Simulation summary

r2SCAN+rVV10 predicts that Na<sub>3</sub>SbO (P2<sub>1</sub>) has a calculated energy gap of 1.2 eV.
hybrid DFT (HSE06) gives 2H-barium nickel trioxide (No. 194) a calculated energy gap of 3.3 eV.
hybrid DFT (HSE06) predicts that AlGeTe (P-3m1) has a calculated energy gap of 1.2 eV.
hybrid DFT (HSE06) predicts that Li<sub>2</sub>VO<sub>3</sub>(OH) (P2<sub>1</sub>) has a calculated energy gap of 4.7 eV.